{"formula": "InAl₅P₄Sb₂", "sg": "P3m1, no. 156", "case": "substitutional tin on the aluminum site (site 1 of 5), on 1 of 15 sublattice sites", "xc": "optB88-vdW", "remark": "doubtful: it includes the strain energy of another functional's geometry", "substitution energy E_sub [eV]": 1.91}
{"formula": "Cr3Si-type Mo₃Sn", "case": "substitutional gold on the molybdenum site, on 1 of 24 sublattice sites", "xc": "HSE06", "substitution energy E_sub [eV]": 1.99}
{"formula": "Y2AuCuSi2", "sg": "P-6m2", "case": "Pt substituting for Cu, 1 in 4", "xc": "PBEsol", "substitution energy E_sub [eV]": -1.58}
{"formula": "D019 WCo3", "sg": "P63/mmc", "case": "Ge substituting for W, 1 in 6", "xc": "SevenNet-l3i5 (machine-learned potential)", "substitution energy E_sub [eV]": 0.32}
{"formula": "PbSnO₃ (lead metastannate)", "sg": "R-3, no. 148", "case": "substitutional aluminum on the tin site, on 1 of 8 sublattice sites", "xc": "r2SCAN", "substitution energy E_sub [eV]": -1.40}
{"formula": "InRhF₆", "sg": "R-3, no. 148", "case": "substitutional cobalt on the rhodium site, on 1 of 4 sublattice sites", "xc": "r2SCAN", "substitution energy E_sub [eV]": -1.26}
{"formula": "AlB2-type zirconium diboride", "sg": "P6/mmm, no. 191", "case": "substitutional iridium on the zirconium site, on 1 of 8 sublattice sites", "xc": "mBEEF", "remark": "doubtful: it includes the strain energy of another functional's geometry", "substitution energy E_sub [eV]": 4.96}
{"formula": "Cu₃AsS₄", "sg": "P-43m, no. 215", "case": "substitutional gold on the arsenic site, on 1 of 4 sublattice sites", "xc": "vdW-DF-C09", "remark": "doubtful: it includes the strain energy of another functional's geometry", "substitution energy E_sub [eV]": 1.00}
{"formula": "KNa₂Cu₃P₂", "sg": "R-3m, no. 166", "case": "substitutional palladium on the copper site, on 1 of 12 sublattice sites", "xc": "vdW-DF-cx", "remark": "doubtful: it includes the strain energy of another functional's geometry", "substitution energy E_sub [eV]": -0.14}
{"formula": "Ge2Si", "sg": "P1", "case": "P substituting for Ge (site 2 of 8), 1 in 16", "xc": "HSE06", "remark": "doubtful", "substitution energy E_sub [eV]": 0.58}
{"formula": "Cd2SSe", "sg": "Pmm2", "case": "Te substituting for S (site 2 of 2), 1 in 6", "xc": "PBEsol", "substitution energy E_sub [eV]": 0.63}
{"formula": "Zn₆S₃Se₂Te", "sg": "Cm, no. 8", "case": "substitutional phosphorus on the sulfur site (site 2 of 3), on 1 of 9 sublattice sites", "xc": "OFR2", "remark": "doubtful: it includes the strain energy of another functional's geometry", "substitution energy E_sub [eV]": 1.97}
{"formula": "Ta₅Si₃ (pentatantalum trisilicide)", "sg": "Fmmm, no. 69", "case": "substitutional aluminum on the silicon site (10-fold site), on 1 of 12 sublattice sites", "xc": "PET-OMAD-S (machine-learned potential)", "substitution energy E_sub [eV]": 0.96}
{"formula": "TiIr₃O₈", "sg": "R-3, no. 148", "case": "substitutional chlorine on the oxygen site (next to 3 Ir), on 1 of 16 sublattice sites", "xc": "SevenNet-l3i5 (machine-learned potential)", "substitution energy E_sub [eV]": 2.17}
{"formula": "WMo₃Se₆Te₂", "sg": "Cm, no. 8", "case": "substitutional bismuth on the selenium site (site 1 of 3), on 1 of 12 sublattice sites", "xc": "rVV10", "substitution energy E_sub [eV]": 1.97}
{"formula": "RuIr₃", "sg": "I4/mmm, no. 139", "case": "substitutional palladium on the ruthenium site, on 1 of 8 sublattice sites", "xc": "SevenNet-l3i5 (machine-learned potential)", "substitution energy E_sub [eV]": 0.54}
{"formula": "La3Ir2", "sg": "R-3", "case": "Gd substituting for La (14-fold site), 1 in 18", "xc": "HSE06", "remark": "doubtful: it includes the strain energy of another functional's geometry", "substitution energy E_sub [eV]": -0.17}
{"formula": "Ba₂HfNbO₆", "sg": "I4/mmm, no. 139", "case": "substitutional fluorine on the oxygen site, on 1 of 18 sublattice sites", "xc": "r2SCAN", "substitution energy E_sub [eV]": 0.94}
{"formula": "La₈As₃Se₅", "sg": "R-3m, no. 166", "case": "substitutional bromine on the selenium site (site 1 of 3), on 1 of 10 sublattice sites", "xc": "vdW-DF3-opt1", "remark": "doubtful: it includes the strain energy of another functional's geometry", "substitution energy E_sub [eV]": 0.83}
{"formula": "NbVP", "sg": "P31m, no. 157", "case": "substitutional manganese on the vanadium site, on 1 of 9 sublattice sites", "xc": "r2SCAN+rVV10", "substitution energy E_sub [eV]": 0.65}
{"formula": "TaMoN", "sg": "P4/nmm", "case": "Lu substituting for Ta, 1 in 8", "xc": "SevenNet-0 (machine-learned potential)", "substitution energy E_sub [eV]": -0.97}
{"formula": "AgS₂", "sg": "Fmmm, no. 69", "case": "substitutional cadmium on the silver site, on 1 of 10 sublattice sites", "xc": "SevenNet-l3i5 (machine-learned potential)", "remark": "doubtful: it includes the strain energy of another functional's geometry", "substitution energy E_sub [eV]": -0.65}
{"formula": "KClF6", "sg": "R-3", "case": "S substituting for Cl, 1 in 4", "xc": "SevenNet-0 (machine-learned potential)", "substitution energy E_sub [eV]": -7.30}
{"formula": "Cu₂ZnSnSe₄ (CZTSe)", "sg": "I-42m, no. 121", "case": "substitutional bismuth on the selenium site, on 1 of 16 sublattice sites", "xc": "PBEsol", "remark": "doubtful", "substitution energy E_sub [eV]": 1.57}